Relaxed structures from a DFT study of the reaction OH* + NH3 → NH2* + H2O (surface group's replacement) on hydroxylated rutile SnO2(110), with 4.7 terminal OH and 4.7 bridging OH per nm²

They can include metastable forms and reference structures, such as a clean host or a free molecule. Learned potentials proposed many of the starting structures, and made any amorphous part.

A slab (H25NO107Sn48), relaxed in r2SCAN+rVV10 with the first 90 atoms held:
181
Lattice="11.7086 0 0 4.0184 10.9974 0 0 0 30" pbc="T T F"
H 0.828 0.143 6.003
H 3.453 1.976 6.006
H 6.062 3.806 6
H 8.692 5.643 6.003
H 11.317 7.475 6.007
H 13.927 9.304 6.001
O 2.922 1.295 6.444
O 5.537 3.125 6.444
O 8.164 4.962 6.444
O 10.786 6.794 6.445
O 13.402 8.622 6.445
O 4.319 10.459 6.444
H 6.565 1.755 6.693
H 9.187 3.588 6.692
H 11.807 5.422 6.694
H 2.718 7.256 6.695
H 5.341 9.089 6.694
H 7.963 10.921 6.693
O 7.095 1.01 7.107
O 9.716 2.843 7.107
O 12.337 4.676 7.109
O 3.249 6.51 7.108
O 5.871 8.343 7.108
O 8.492 10.176 7.108
O 9.669 0.12 8.24
O 12.29 1.953 8.241
O 3.202 3.786 8.242
O 5.824 5.619 8.24
O 8.445 7.452 8.241
O 11.066 9.284 8.242
Sn 2.659 1.777 8.392
Sn 5.279 3.61 8.392
Sn 7.901 5.443 8.391
Sn 10.522 7.275 8.392
Sn 13.143 9.109 8.392
Sn 4.056 10.942 8.392
Sn 8.5 1.793 8.464
Sn 11.122 3.626 8.466
Sn 2.034 5.459 8.466
Sn 4.655 7.292 8.465
Sn 7.277 9.125 8.466
Sn 9.898 10.958 8.466
O 4.719 1.633 8.638
O 7.339 3.466 8.635
O 9.961 5.299 8.638
O 12.582 7.132 8.639
O 3.494 8.965 8.635
O 6.116 10.798 8.637
O 7.262 0.776 9.745
O 9.883 2.609 9.745
O 12.504 4.442 9.746
O 3.417 6.274 9.745
O 6.038 8.107 9.745
O 8.659 9.94 9.746
O 11.658 0.071 10.449
O 2.571 1.904 10.45
O 5.192 3.738 10.449
O 7.813 5.571 10.449
O 10.434 7.403 10.45
O 13.055 9.236 10.45
Sn 1.314 0.911 11.747
O 5.114 1.058 11.712
Sn 3.936 2.744 11.747
O 7.735 2.891 11.712
Sn 6.556 4.577 11.747
O 10.356 4.724 11.713
Sn 9.178 6.41 11.747
O 12.977 6.557 11.713
Sn 11.799 8.243 11.747
O 3.89 8.39 11.713
Sn 14.42 10.076 11.748
O 6.511 10.223 11.714
Sn 7.173 0.905 11.802
Sn 9.794 2.737 11.802
Sn 12.415 4.57 11.802
Sn 3.328 6.403 11.802
Sn 5.949 8.236 11.802
Sn 8.57 10.069 11.803
O 9.226 0.759 11.857
O 11.847 2.592 11.857
O 2.76 4.425 11.857
O 5.381 6.258 11.858
O 8.002 8.091 11.858
O 10.623 9.924 11.857
O 2.657 1.782 13.054
O 5.278 3.615 13.054
O 7.899 5.448 13.054
O 10.52 7.281 13.055
O 13.141 9.114 13.055
O 4.054 10.947 13.054
O 7.118 0.98 13.848
O 9.741 2.814 13.847
O 12.363 4.647 13.848
O 3.277 6.462 13.845
O 5.904 8.3 13.842
O 8.531 10.138 13.846
O 9.637 0.167 15.032
O 12.264 2.001 15.033
O 5.795 5.662 15.047
O 8.42 7.497 15.047
Sn 11.695 0.019 15.099
Sn 2.6 1.847 15.115
Sn 5.226 3.682 15.098
O 3.171 3.825 15.062
Sn 7.851 5.516 15.097
Sn 4.617 7.341 15.138
Sn 10.475 7.352 15.099
Sn 7.248 9.179 15.136
Sn 13.1 9.189 15.113
O 11.044 9.332 15.061
Sn 5.846 0.014 15.156
O 4.66 1.695 15.2
Sn 8.466 1.846 15.154
O 7.285 3.531 15.189
Sn 11.087 3.678 15.154
O 9.91 5.367 15.192
Sn 13.706 5.511 15.156
O 12.533 7.202 15.198
O 3.446 9.023 15.169
O 6.07 10.858 15.175
O 3.368 6.354 16.45
O 5.985 8.19 16.431
O 7.199 0.859 16.452
O 9.828 2.688 16.451
O 12.448 4.526 16.451
O 8.604 10.011 16.454
O 11.621 0.125 17.125
O 2.499 1.934 17.189
O 5.138 3.8 17.154
O 7.76 5.647 17.151
O 10.389 7.485 17.158
O 13.049 9.319 17.178
O 5.05 1.108 18.294
O 7.683 2.962 18.265
O 10.302 4.79 18.267
O 12.936 6.62 18.275
O 3.861 8.436 18.313
O 6.486 10.268 18.349
Sn 3.888 2.783 18.425
Sn 6.523 4.622 18.428
Sn 9.152 6.452 18.427
Sn 11.789 8.301 18.424
Sn 1.231 0.93 18.5
Sn 7.119 0.986 18.506
Sn 9.749 2.803 18.512
Sn 12.364 4.645 18.507
Sn 3.284 6.466 18.506
Sn 5.904 8.299 18.459
Sn 8.531 10.122 18.51
Sn 14.427 10.158 18.5
O 11.818 2.661 18.649
O 9.172 0.814 18.65
O 2.733 4.463 18.652
O 5.367 6.297 18.656
O 7.967 8.107 18.668
O 10.609 9.966 18.668
O 2.674 1.778 19.826
O 5.295 3.58 19.786
O 7.927 5.412 19.796
O 10.551 7.259 19.793
O 13.164 9.069 19.815
O 4.071 10.921 19.768
H 5.834 2.84 20.196
H 8.458 4.66 20.201
H 11.081 6.513 20.204
H 13.687 8.33 20.228
H 3.159 1.1 20.335
O 6.858 1.48 20.461
O 9.479 3.305 20.459
O 12.106 5.135 20.459
O 3.048 6.903 20.474
O 8.312 10.42 20.507
N 5.568 8.625 20.602
H 5.027 9.51 20.593
H 6.287 0.824 20.882
H 8.961 2.618 20.901
H 11.571 4.453 20.891
H 2.494 6.226 20.889
H 4.984 7.883 20.991
H 8.903 9.853 21.013
H 6.426 8.755 21.13
